Simulation summary

V_O near the a-ZrO2/a-SiO2 interface, interface 1, depth 5.6 Å into a-ZrO2, 3 zirconium neighbors by TASK (remark: one site in one model; a lower structure may be missing; the same calculation in HSE06 missed its lab check) => Hubbard U of the defect level, U_eff, with q = +1 as the middle charge state 0.62 eV
gaseous ZrHF, name: fluorohydridozirconium by B2GP-PLYP-D3(BJ)//ωB97X-D3(BJ) (remark: the singlet is spin-contaminated, so the true gap is probably about twice this) => singlet–triplet splitting ΔEST (singlet minus triplet, no ZPE) 0.14 eV
decomposition of surface-bound NCCN to 2 surface-bound CN fragments on the Mo(321) facet by harmonic transition-state theory on RPBE//rev-vdW-DF2 => log10(k1/s⁻¹), forward step, T = 200 °C 13.0, log10(k1/s⁻¹), forward step, T = 300 °C 13.1, log10(k1/s⁻¹), forward step, T = 400 °C 13.1, log10 of the reverse rate constant in s⁻¹ at 300 °C, per site at unit coverages -0.7
a-Si3N4 surface bearing 4.3 NH2 groups and 4.3 NH groups per nm², full inhibitor layer of acetylacetone (enol) (bound by Hacac + NH2* → C5H7O2* + NH3), surface cell area 1.16 nm², 3.4 molecules nm⁻² by r2SCAN+rVV10 (remark: one patch of a glass that a learned potential made; the slab has a lower form; this layer may not form) => slab HOMO energy vs. vacuum -5.10 eV, lowest unoccupied level of the slab relative to vacuum -2.31 eV
amorphous-phase ZrF4, reaction Zr(hfac)* + F* + Hhfac(g) → Zr(hfac)2* + HF(g) at a top Zr atom (originally bonded to 6 F), 1.39 nm² supercell by r2SCAN+rVV10 (remark: not checked against measurements; crowded by its periodic images; one site of one small amorphous model) => ΔE_rxn for the ligand-uptake step -0.59 eV
substrate-free Hf0.5Zr0.5O2 film with a thickness of 5 cation layers, cut parallel to the (111) plane of the polar Pca21 crystal, [001] polar axis, Hf and Zr on alternating atomic planes, H2O adsorbed on both surfaces at 4 per 45 Å² each by r2SCAN+rVV10 (remark: not checked against measurements; includes the effect of the field from its faces' net charge) => excess stress per surface in the direction of the 7.14 Å cell edge (positive values tensile) -0.93 N/m, excess in-plane normal force per unit width per face perpendicular to the 7.14 Å cell edge (positive in tension) -0.42 N/m, magnitude of the excess shear stress per face along the 7.14 Å cell edge 0.34 N/m
Si2H6 adsorbed on a free sheet of graphene, coverage 0.77 per nm², intact by RPBE-D3//r2SCAN+rVV10 (remark: not checked against measurements) => E_ads (negative for stable adsorption) -0.27 eV
Si3N4/Al0.25Ga0.75N (polar faces), N atom (bonded to 2 Al at 1.88 to 1.90 Å and 2 Ga at 1.97 Å; 1.3 Å into the Al0.25Ga0.75N from the interface at the metal face (0001) of Al0.25Ga0.75N) in a stack by r2SCAN ΔSCF on HSE06 geometries (remark: atoms' shifts narrowly missed their lab check; one small model of the interface) => ΔBE(N 1s) vs. the Al0.25Ga0.75N interior mean -0.17 eV
InGaZnO4 (amorphous), In atom (bonded to 5 O; 3.73 Å from the defect) at interstitial H (charge -1; as H on metal; nearest metals In at 1.8 Å, Zn at 2.0 Å, In at 2.2 Å, In at 2.7 Å and Zn at 2.8 Å) by r2SCAN (remark: such values missed their lab check, which had only other elements; a learned potential made the glass; usually not the lowest form at this charge) => ¹¹⁵In NQCC (C_Q) -136 MHz, ηQ 0.74
HCHO on NH-terminated TiN(111), with 1 ML NH in the next-layer N sites, adsorbed as the whole molecule, 1.08 per square nanometre by r2SCAN+rVV10 (remark: an idealized termination) => min. nonbonded d(C···H), C in adsorbate, H in surface 2.38 Å, largest change in C–O bond distance upon adsorption 0.009 Å, largest change in C–H bond distance upon adsorption -0.001 Å
surface reaction CH3CHC_ads → CH2CHC_ads + H_ads on single-crystal Ru(10-11) by RPBE//rev-vdW-DF2 => activation energy from the adsorbed reactant 0.40 eV
reaction Ir(CH2CHCHCH2)Cp(g) → Ir(s) + 9/2 C2H2(g) + H2(g) by rev-vdW-DF2 (remark: this method missed its lab check, putting depositions too far uphill) => E_elec(products) − E_elec(reactants) 8.86 eV, Gibbs reaction energy at 200 °C, all gases at 1 bar each 4.81 eV, Gibbs reaction energy at 300 °C, all gases at 1 bar each 4.08 eV, Gibbs reaction energy at 400 °C, all gases at 1 bar each 3.35 eV
a 6-atom Pt cluster on monolayer h-BN, lowest form found, unreacted with the surface by HSE06+D3(BJ)//r2SCAN+rVV10 (remark: the same calculation in r2SCAN+rVV10 missed its lab check) => energy gain per atom on clustering of isolated adatoms (positive if clustering is favourable) 1.78 eV, average binding energy per atom of the supported cluster, free-atom reference (positive = bound) 3.27 eV, fragmentation energy into adsorbed clusters of 4 and 2 atoms 3.36 eV
zinc-blende GaP (F-43m), interstitial Ni by r2SCAN (remark: a lower state may be missing) => number of unpaired electrons (q = +1) 1, number of unpaired electrons (q = 0) 0.0, m_loc(Ni), q = +1, PAW-sphere projection 0.46 μB
bare Co(0001), bis(cyclopentadienyl)cobalt adsorbed, 0.84 nm² cell by r2SCAN+rVV10 (remark: crowded by its periodic images; the adsorbed molecule has a nearly broken bond) => minimum adsorbate–surface Co–Co distance 2.20 Å, d(C_ads–Co_surf), shortest 2.12 Å, adsorption-induced elongation of the molecule's longest-stretched Co-C bond 62 %, net Bader charge of the adsorbed molecule -0.74 e
polar Pca2₁ Hf0.5Zr0.5O2 containing Ca on 3.12% of cation sites together with compensating O-site vacancies on 1.56% of O sites, (001) layer strained biaxially by +3%, random alloy modelled by a single Zr16Hf15CaO63 SQS, no domain walls, long axis as 1 and polarization direction as 3, fluorite taken as the nonpolar reference by PBEsol (remark: not checked against measurements) => stiffness matrix element C44 72 GPa, stiffness matrix element C55 42 GPa, stiffness matrix element C66 79 GPa